Relaxed structures from a DFT study of CH3CH2CH3 adsorbed on Al-terminated Ni2Al3(10-11)

They can include metastable forms and reference structures, such as a clean host or a free molecule. Learned potentials proposed many of the starting structures, and made any amorphous part.

A slab (Al60C3H8Ni30), relaxed in rev-vdW-DF2 with the first 50 atoms held:
101
Lattice="11.7163 0 0 -5.5533 10.3166 0 0 0 27.5" pbc="T T F"
Al 5.361 1.13 6
Al 1.908 3.193 6
Al -1.546 5.256 6
Al 6.716 7.32 6
Al 3.262 9.383 6
Al 2.685 0.572 6.108
Al 8.154 1.882 6.054
Al -0.769 2.635 6.108
Al 4.7 3.946 6.054
Al 7.493 4.698 6.108
Al 1.246 6.009 6.054
Al 4.039 6.762 6.108
Al -2.208 8.072 6.054
Al 0.585 8.825 6.108
Al 6.055 10.136 6.054
Ni 9.837 0.777 7.418
Ni 6.383 2.841 7.418
Ni 2.929 4.904 7.418
Ni -0.524 6.967 7.418
Ni -3.978 9.031 7.418
Ni 7.162 0.221 7.528
Ni 3.708 2.284 7.528
Ni 0.254 4.348 7.528
Ni -3.2 6.411 7.528
Ni 5.063 8.474 7.528
Al 2.598 0.427 8.839
Al -0.856 2.49 8.839
Al 7.407 4.553 8.839
Al 3.953 6.617 8.839
Al 0.499 8.68 8.839
Al 5.391 1.179 8.892
Al 8.184 1.932 8.946
Al 1.937 3.243 8.892
Al 4.73 3.995 8.946
Al -1.517 5.306 8.892
Al 1.276 6.059 8.946
Al 6.746 7.369 8.892
Al -2.178 8.122 8.946
Al 3.292 9.433 8.892
Al 6.085 10.185 8.946
Ni 7.074 0.074 10.257
Ni 3.62 2.138 10.257
Ni 0.166 4.201 10.257
Ni -3.287 6.264 10.257
Ni 4.975 8.328 10.257
Ni 0.945 1.582 10.366
Ni 9.207 3.645 10.366
Ni 5.753 5.708 10.366
Ni 2.299 7.771 10.366
Ni -1.155 9.835 10.366
Al 8.104 1.797 11.641
Al 4.649 3.861 11.641
Al 1.196 5.924 11.641
Al -2.259 7.987 11.642
Al 6.005 10.052 11.637
Al 2.61 0.446 11.712
Al -0.844 2.508 11.711
Al 7.42 4.576 11.717
Al 3.965 6.638 11.716
Al 0.513 8.701 11.716
Al 5.414 1.218 11.771
Al 1.96 3.281 11.772
Al -1.493 5.344 11.771
Al 6.769 7.408 11.771
Al 3.315 9.471 11.771
Ni 0.831 1.388 13.208
Ni 9.094 3.458 13.2
Ni 5.64 5.518 13.205
Ni 2.186 7.581 13.205
Ni -1.263 9.647 13.198
Ni 9.885 0.857 13.27
Ni 6.43 2.918 13.268
Ni 2.977 4.984 13.271
Ni -0.478 7.046 13.269
Ni -3.931 9.11 13.27
Al 7.989 1.603 14.418
Al 4.529 3.658 14.417
Al 1.072 5.72 14.417
Al -2.372 7.799 14.422
Al 5.875 9.835 14.405
Al 2.73 0.637 14.462
Al 5.353 1.102 14.477
Al -0.729 2.709 14.458
Al 1.895 3.167 14.476
Al 7.527 4.753 14.477
Al -1.57 5.238 14.477
Al 4.083 6.834 14.472
Al 6.712 7.287 14.476
Al 0.619 8.882 14.476
Al 3.237 9.363 14.476
H -5.51 10.315 16.727
H -1.072 2.129 17.509
H 9.561 0.724 17.677
H 1.503 1.788 17.742
C -0.028 0.242 17.813
C 10.501 1.17 18.037
H 2.143 0.159 18.063
C 1.3 0.839 18.265
H 5.961 9.588 18.307
H 10.379 1.4 19.107
H 1.288 1.048 19.346

A slab (Al60C3H8Ni30), relaxed in rev-vdW-DF2 with the first 50 atoms held:
101
Lattice="11.7163 0 0 -5.5533 10.3166 0 0 0 27.5" pbc="T T F"
Al 5.361 1.13 6
Al 1.908 3.193 6
Al -1.546 5.256 6
Al 6.716 7.32 6
Al 3.262 9.383 6
Al 2.685 0.572 6.108
Al 8.154 1.882 6.054
Al -0.769 2.635 6.108
Al 4.7 3.946 6.054
Al 7.493 4.698 6.108
Al 1.246 6.009 6.054
Al 4.039 6.762 6.108
Al -2.208 8.072 6.054
Al 0.585 8.825 6.108
Al 6.055 10.136 6.054
Ni 9.837 0.777 7.418
Ni 6.383 2.841 7.418
Ni 2.929 4.904 7.418
Ni -0.524 6.967 7.418
Ni -3.978 9.031 7.418
Ni 7.162 0.221 7.528
Ni 3.708 2.284 7.528
Ni 0.254 4.348 7.528
Ni -3.2 6.411 7.528
Ni 5.063 8.474 7.528
Al 2.598 0.427 8.839
Al -0.856 2.49 8.839
Al 7.407 4.553 8.839
Al 3.953 6.617 8.839
Al 0.499 8.68 8.839
Al 5.391 1.179 8.892
Al 8.184 1.932 8.946
Al 1.937 3.243 8.892
Al 4.73 3.995 8.946
Al -1.517 5.306 8.892
Al 1.276 6.059 8.946
Al 6.746 7.369 8.892
Al -2.178 8.122 8.946
Al 3.292 9.433 8.892
Al 6.085 10.185 8.946
Ni 7.074 0.074 10.257
Ni 3.62 2.138 10.257
Ni 0.166 4.201 10.257
Ni -3.287 6.264 10.257
Ni 4.975 8.328 10.257
Ni 0.945 1.582 10.366
Ni 9.207 3.645 10.366
Ni 5.753 5.708 10.366
Ni 2.299 7.771 10.366
Ni -1.155 9.835 10.366
Al 8.104 1.798 11.641
Al 4.65 3.86 11.642
Al 1.197 5.925 11.638
Al -2.258 7.989 11.638
Al 6.003 10.051 11.642
Al 2.612 0.45 11.717
Al -0.843 2.512 11.717
Al 7.42 4.575 11.717
Al 3.967 6.64 11.717
Al 0.51 8.698 11.71
Al 5.415 1.217 11.772
Al 1.96 3.281 11.772
Al -1.493 5.346 11.766
Al 6.768 7.407 11.772
Al 3.314 9.471 11.772
Ni 0.832 1.394 13.202
Ni 9.093 3.453 13.206
Ni 5.641 5.52 13.202
Ni 2.188 7.58 13.203
Ni -1.27 9.646 13.203
Ni 9.885 0.856 13.27
Ni 6.43 2.919 13.271
Ni 2.977 4.982 13.269
Ni -0.476 7.048 13.271
Ni -3.932 9.109 13.269
Al 7.979 1.589 14.416
Al 4.532 3.666 14.42
Al 1.073 5.717 14.407
Al -2.382 7.781 14.408
Al 5.888 9.855 14.42
Al 2.717 0.629 14.477
Al 5.338 1.109 14.478
Al -0.73 2.697 14.476
Al 1.896 3.164 14.479
Al 7.53 4.762 14.476
Al -1.562 5.23 14.464
Al 4.075 6.818 14.477
Al 6.696 7.296 14.479
Al 0.63 8.899 14.457
Al 3.255 9.352 14.478
H 1.024 7 17.057
H -1.201 8.324 17.069
H -1.197 5.799 17.304
H 1.177 5.522 18.043
C 0.716 6.52 18.005
C -1.468 7.821 18.017
C -0.805 6.45 18.109
H -2.565 7.751 18.063
H 1.146 7.125 18.819
H -1.134 8.484 18.831
H -1.091 5.96 19.055

A slab (Al60C3H8Ni30), relaxed in rev-vdW-DF2 with the first 50 atoms held:
101
Lattice="11.7163 0 0 -5.5533 10.3166 0 0 0 27.5" pbc="T T F"
Al 5.361 1.13 6
Al 1.908 3.193 6
Al -1.546 5.256 6
Al 6.716 7.32 6
Al 3.262 9.383 6
Al 2.685 0.572 6.108
Al 8.154 1.882 6.054
Al -0.769 2.635 6.108
Al 4.7 3.946 6.054
Al 7.493 4.698 6.108
Al 1.246 6.009 6.054
Al 4.039 6.762 6.108
Al -2.208 8.072 6.054
Al 0.585 8.825 6.108
Al 6.055 10.136 6.054
Ni 9.837 0.777 7.418
Ni 6.383 2.841 7.418
Ni 2.929 4.904 7.418
Ni -0.524 6.967 7.418
Ni -3.978 9.031 7.418
Ni 7.162 0.221 7.528
Ni 3.708 2.284 7.528
Ni 0.254 4.348 7.528
Ni -3.2 6.411 7.528
Ni 5.063 8.474 7.528
Al 2.598 0.427 8.839
Al -0.856 2.49 8.839
Al 7.407 4.553 8.839
Al 3.953 6.617 8.839
Al 0.499 8.68 8.839
Al 5.391 1.179 8.892
Al 8.184 1.932 8.946
Al 1.937 3.243 8.892
Al 4.73 3.995 8.946
Al -1.517 5.306 8.892
Al 1.276 6.059 8.946
Al 6.746 7.369 8.892
Al -2.178 8.122 8.946
Al 3.292 9.433 8.892
Al 6.085 10.185 8.946
Ni 7.074 0.074 10.257
Ni 3.62 2.138 10.257
Ni 0.166 4.201 10.257
Ni -3.287 6.264 10.257
Ni 4.975 8.328 10.257
Ni 0.945 1.582 10.366
Ni 9.207 3.645 10.366
Ni 5.753 5.708 10.366
Ni 2.299 7.771 10.366
Ni -1.155 9.835 10.366
Al 8.103 1.798 11.641
Al 4.651 3.861 11.641
Al 1.195 5.923 11.643
Al -2.257 7.989 11.636
Al 6.004 10.05 11.642
Al 2.609 0.444 11.709
Al -0.843 2.513 11.717
Al 7.419 4.575 11.716
Al 3.967 6.638 11.716
Al 0.51 8.698 11.71
Al 5.414 1.218 11.773
Al 1.961 3.281 11.77
Al -1.494 5.345 11.771
Al 6.768 7.408 11.772
Al 3.314 9.472 11.77
Ni 0.831 1.396 13.2
Ni 9.094 3.455 13.205
Ni 5.64 5.518 13.206
Ni 2.191 7.584 13.198
Ni -1.269 9.642 13.209
Ni 9.884 0.855 13.268
Ni 6.432 2.921 13.271
Ni 2.975 4.983 13.268
Ni -0.476 7.047 13.27
Ni -3.93 9.111 13.27
Al 7.984 1.593 14.417
Al 4.525 3.656 14.416
Al 1.082 5.737 14.423
Al -2.389 7.769 14.403
Al 5.891 9.859 14.419
Al 2.727 0.649 14.453
Al 5.349 1.105 14.477
Al -0.736 2.688 14.478
Al 1.882 3.177 14.476
Al 7.538 4.773 14.471
Al -1.549 5.223 14.476
Al 4.072 6.818 14.477
Al 6.69 7.301 14.477
Al 0.632 8.893 14.458
Al 3.256 9.354 14.476
H -2.076 8.216 16.713
H 2.758 0.193 17.501
H -4.096 9.307 17.699
H -0.311 9.74 17.678
C -2.078 8.475 17.798
H 0.051 8.027 17.999
C -3.088 9.591 18.038
C -0.658 8.841 18.213
H -2.402 7.55 18.305
H -3.148 9.843 19.108
H -0.608 9.056 19.292

A slab (Al60C3H8Ni30), relaxed in rev-vdW-DF2 with the first 50 atoms held:
101
Lattice="11.7163 0 0 -5.5533 10.3166 0 0 0 27.5" pbc="T T F"
Al 5.361 1.13 6
Al 1.908 3.193 6
Al -1.546 5.256 6
Al 6.716 7.32 6
Al 3.262 9.383 6
Al 2.685 0.572 6.108
Al 8.154 1.882 6.054
Al -0.769 2.635 6.108
Al 4.7 3.946 6.054
Al 7.493 4.698 6.108
Al 1.246 6.009 6.054
Al 4.039 6.762 6.108
Al -2.208 8.072 6.054
Al 0.585 8.825 6.108
Al 6.055 10.136 6.054
Ni 9.837 0.777 7.418
Ni 6.383 2.841 7.418
Ni 2.929 4.904 7.418
Ni -0.524 6.967 7.418
Ni -3.978 9.031 7.418
Ni 7.162 0.221 7.528
Ni 3.708 2.284 7.528
Ni 0.254 4.348 7.528
Ni -3.2 6.411 7.528
Ni 5.063 8.474 7.528
Al 2.598 0.427 8.839
Al -0.856 2.49 8.839
Al 7.407 4.553 8.839
Al 3.953 6.617 8.839
Al 0.499 8.68 8.839
Al 5.391 1.179 8.892
Al 8.184 1.932 8.946
Al 1.937 3.243 8.892
Al 4.73 3.995 8.946
Al -1.517 5.306 8.892
Al 1.276 6.059 8.946
Al 6.746 7.369 8.892
Al -2.178 8.122 8.946
Al 3.292 9.433 8.892
Al 6.085 10.185 8.946
Ni 7.074 0.074 10.257
Ni 3.62 2.138 10.257
Ni 0.166 4.201 10.257
Ni -3.287 6.264 10.257
Ni 4.975 8.328 10.257
Ni 0.945 1.582 10.366
Ni 9.207 3.645 10.366
Ni 5.753 5.708 10.366
Ni 2.299 7.771 10.366
Ni -1.155 9.835 10.366
Al 8.104 1.797 11.641
Al 4.649 3.861 11.643
Al 1.196 5.925 11.636
Al -2.258 7.987 11.641
Al 6.003 10.052 11.641
Al 2.611 0.45 11.717
Al -0.843 2.512 11.717
Al 7.42 4.575 11.716
Al 3.966 6.638 11.715
Al 0.51 8.699 11.711
Al 5.415 1.218 11.771
Al 1.961 3.281 11.77
Al -1.494 5.345 11.771
Al 6.769 7.409 11.77
Al 3.314 9.47 11.774
Ni 0.832 1.392 13.204
Ni 9.093 3.454 13.204
Ni 5.644 5.521 13.2
Ni 2.186 7.58 13.203
Ni -1.269 9.649 13.202
Ni 9.884 0.856 13.271
Ni 6.429 2.92 13.27
Ni 2.976 4.983 13.27
Ni -0.477 7.048 13.269
Ni -3.931 9.109 13.269
Al 7.979 1.591 14.416
Al 4.534 3.672 14.423
Al 1.069 5.713 14.405
Al -2.375 7.79 14.417
Al 5.886 9.851 14.418
Al 2.718 0.628 14.478
Al 5.337 1.111 14.477
Al -0.729 2.703 14.474
Al 1.9 3.163 14.473
Al 7.529 4.758 14.475
Al -1.567 5.233 14.475
Al 4.079 6.822 14.471
Al 6.704 7.294 14.475
Al 0.627 8.898 14.458
Al 3.251 9.353 14.481
H 1.441 6.312 16.703
H -0.897 6.717 17.58
H 0.082 8.205 17.617
C 1.239 6.358 17.8
H 0.283 4.406 17.893
C -0.014 7.191 18.039
H 2.043 4.354 18.136
H 2.122 6.868 18.22
C 1.135 4.939 18.345
H -0.215 7.296 19.117
H 0.984 4.95 19.436

A slab (Al60C3H8Ni30), relaxed in rev-vdW-DF2 with the first 50 atoms held:
101
Lattice="11.7163 0 0 -5.5533 10.3166 0 0 0 27.5" pbc="T T F"
Al 5.361 1.13 6
Al 1.908 3.193 6
Al -1.546 5.256 6
Al 6.716 7.32 6
Al 3.262 9.383 6
Al 2.685 0.572 6.108
Al 8.154 1.882 6.054
Al -0.769 2.635 6.108
Al 4.7 3.946 6.054
Al 7.493 4.698 6.108
Al 1.246 6.009 6.054
Al 4.039 6.762 6.108
Al -2.208 8.072 6.054
Al 0.585 8.825 6.108
Al 6.055 10.136 6.054
Ni 9.837 0.777 7.418
Ni 6.383 2.841 7.418
Ni 2.929 4.904 7.418
Ni -0.524 6.967 7.418
Ni -3.978 9.031 7.418
Ni 7.162 0.221 7.528
Ni 3.708 2.284 7.528
Ni 0.254 4.348 7.528
Ni -3.2 6.411 7.528
Ni 5.063 8.474 7.528
Al 2.598 0.427 8.839
Al -0.856 2.49 8.839
Al 7.407 4.553 8.839
Al 3.953 6.617 8.839
Al 0.499 8.68 8.839
Al 5.391 1.179 8.892
Al 8.184 1.932 8.946
Al 1.937 3.243 8.892
Al 4.73 3.995 8.946
Al -1.517 5.306 8.892
Al 1.276 6.059 8.946
Al 6.746 7.369 8.892
Al -2.178 8.122 8.946
Al 3.292 9.433 8.892
Al 6.085 10.185 8.946
Ni 7.074 0.074 10.257
Ni 3.62 2.138 10.257
Ni 0.166 4.201 10.257
Ni -3.287 6.264 10.257
Ni 4.975 8.328 10.257
Ni 0.945 1.582 10.366
Ni 9.207 3.645 10.366
Ni 5.753 5.708 10.366
Ni 2.299 7.771 10.366
Ni -1.155 9.835 10.366
Al 8.104 1.798 11.642
Al 4.649 3.86 11.642
Al 1.198 5.925 11.636
Al -2.259 7.987 11.642
Al 6.003 10.051 11.642
Al 2.612 0.451 11.718
Al -0.844 2.511 11.716
Al 7.421 4.574 11.715
Al 3.966 6.64 11.717
Al 0.507 8.692 11.703
Al 5.415 1.217 11.772
Al 1.96 3.281 11.771
Al -1.494 5.345 11.773
Al 6.768 7.409 11.768
Al 3.314 9.472 11.77
Ni 0.833 1.394 13.203
Ni 9.092 3.453 13.21
Ni 5.643 5.522 13.198
Ni 2.184 7.578 13.211
Ni -1.269 9.648 13.202
Ni 9.886 0.858 13.271
Ni 6.43 2.92 13.269
Ni 2.977 4.982 13.267
Ni -0.476 7.049 13.27
Ni -3.932 9.108 13.266
Al 7.973 1.58 14.416
Al 4.538 3.677 14.423
Al 1.065 5.703 14.4
Al -2.377 7.791 14.418
Al 0.635 8.914 14.439
Al 5.892 9.858 14.421
Al 2.715 0.622 14.481
Al 5.329 1.118 14.478
Al -0.724 2.708 14.471
Al 1.906 3.159 14.476
Al 7.527 4.76 14.473
Al -1.571 5.237 14.479
Al 4.078 6.816 14.475
Al 6.7 7.296 14.473
Al 3.265 9.35 14.472
H 0.277 8.326 16.925
H 2.096 6.589 17.195
H 0.482 5.898 17.528
H 2.55 9.09 17.73
C 1.227 6.631 17.876
C 0.654 8.043 17.933
C 1.671 9.08 18.396
H 1.245 10.095 18.4
H -0.236 8.063 18.586
H 1.58 6.304 18.867
H 2.027 8.855 19.413
